First-principles data

Formula; Case; Theory; Remark; Result
perovskite SrSnO3; (111) film at 0% biaxial strain, space group Pnma; HSE06 on r2SCAN+rVV10 geometries; not checked against measurements; calculated E_g 3.63 eV
polar orthorhombic (Pca21) Hf₀.₅Zr₀.₅O₂ with Nb on 6.25% of the cation sites and N on 3.12% of the anion sites; relaxed lattice parameters and positions (zero stress), one Hf₁₅Zr₁₅Nb₂O₆₂N₂ SQS, no configurational averaging; hybrid DFT (HSE06); not checked against measurements; calculated E_g (counting any defect levels) 4.65 eV
Ga-doped polar orthorhombic Hf₀.₅Zr₀.₅O₂ (Pca2₁) with Ga on 6.25% of cation sites and charge-compensating vacancies on 1.56% of O sites; in-plane cell vectors of the polar phase's (111) plane scaled by 0% biaxial strain, own orientation of lowest energy, one special quasi-random Hf₁₅Zr₁₅Ga₂O₆₃ cell; HSE06 on r2SCAN+rVV10 geometries; not checked against measurements; calculated E_g (counting any defect levels) 5.14 eV
Mg-doped polar orthorhombic ZrO₂ (Pca2₁) with Mg on 3.12% of cation sites and charge-compensating vacancies on 1.56% of O sites; film orientation (111), -2% biaxial strain, single quasi-random Zr₃₁MgO₆₃ supercell, lowest unconstrained path located for switching 32 formula units; HSE06 on r2SCAN+rVV10 geometries; -; calculated E_g (at the transition state) 5.35 eV
HfO₂:Ce (Pca2₁, Ce on 9.38% of cation sites); zero stress, single Hf₂₉Ce₃O₆₄ SQS, homogeneous polarization switching via the tetragonal phase; HSE06 on r2SCAN+rVV10 geometries; -; calculated E_g (at the transition state) 4.03 eV
Pca2_1 HfO₂:(La,Ce) with 12.5% La and 6.25% Ce on the cation sublattice and 3.12% charge-compensating V_O on the O sublattice; relaxed lattice parameters and positions (zero stress), one Hf₂₆La₄Ce₂O₆₂ SQS, no configurational averaging; hybrid DFT (HSE06); "not checked against measurements; the polar phase is strongly distorted"; calculated E_g (counting any defect levels) 3.55 eV
antipolar orthorhombic (Pbca) HfO2 with Al on 3.12% of the cation sites, Gd on 3.12% of the cation sites and compensating vacancies on 1.56% of the O sites; stress-free, one quasi-random Hf30AlGdO63 cell; HSE06 on r2SCAN+rVV10 geometries; "not checked against measurements; 4f levels left out"; calculated E_g (counting any defect levels) 5.81 eV
polar orthorhombic (Pca21) ZrO₂ with Y on 6.25% of the cation sites and Ta on 6.25% of the cation sites; (001) film, ε_xx = ε_yy = +2%, single SQS cell (Zr₂₈Y₂Ta₂O₆₄); HSE06 on r2SCAN+rVV10 geometries; not checked against measurements; calculated E_g (counting any defect levels) 5.29 eV
non-polar orthorhombic (Pbcn) Hf0.5Zr0.5O2 with Ga on 6.25% of the cation sites and F on 3.12% of the anion sites; stress-free, one quasi-random Hf15Zr15Ga2O62F2 cell; r2SCAN+rVV10; not checked against measurements; calculated E_g (counting any defect levels) 4.96 eV
a bilayer of MoSSe (Se-Mo-S from the bottom) on MoSe2 in AbA BcB stacking; sites lettered from the bottom, anions in capitals, strained to a common lattice; HSE06 on r2SCAN+rVV10 geometries; not checked against measurements; calculated E_g 1.70 eV
wurtzite AlN with Ca on 8.33% of the cation sites and Si on 8.33% of the cation sites; stress-free, one quasi-random Al40Ca4Si4N48 cell; hybrid DFT (HSE06); this method missed its lab check; calculated E_g (counting any defect levels) 4.40 eV
2L PtSe₂ with antiparallel AbC-AcB stacking order; under +2% biaxial strain, stacking listed bottom to top, anions in uppercase; r2SCAN+rVV10; not checked against measurements; calculated E_g 0.71 eV